DFT results

Q: What does PBE give for Mg2CdZnO4 in Pm?
A: The volume per atom is 13 Å³/atom.

Q: What does PBEsol give for GeSi2O6 in C222 (-1.2% equibiaxial strain in (001))?
A: The volume per atom is 15 Å³/atom.

Task: estimate the r²SCAN+rVV10 result for Hg2STe in P-4m2.
Answer: volume per atom 30 Å³/atom

Task: estimate the PBE result for TaWSi4 in C2/m (-3% uniaxial strain along [100]).
Answer: volume per atom 14 Å³/atom

Task: estimate the MACE-MPA-0+D3(BJ) (machine-learned potential) result for HfSSe in P3m1.
Answer: volume per atom 23 Å³/atom

Q: What does GFN1-xTB (tight binding) give for Nb2S3Se in P3m1 (remark: doubtful: it relaxed to a cell whose proportions differ from the given one's by over 8%)?
A: The volume per atom is 17 Å³/atom.

Task: estimate the PBE result for CaPbSn2O6 in Amm2 (at 4 GPa).
Answer: volume per atom 13 Å³/atom

Q: What does PBE give for TiTaSi4 in F222 (-1.5% equibiaxial strain in (001))?
A: The volume per atom is 14 Å³/atom.